DFT results

amorphous InGaZnO4 generated with a cooling rate of 3 K/ps, O atom (bonded to 1 In, 2 Ga and 1 Zn; 3.35 Å from the defect) at interstitial H (charge +1; as a hydroxyl; nearest metals Ga at 2.3 Å, In at 2.5 Å, In at 2.8 Å, In at 3.1 Å and Zn at 3.2 Å) / DFT (r2SCAN) (remark: such values missed their lab check; a learned potential made the glass; the sign means little, as η is near 1) / nuclear quadrupole coupling constant C_Q of ¹⁷O: 1.91 MHz / EFG asymmetry parameter η: 0.92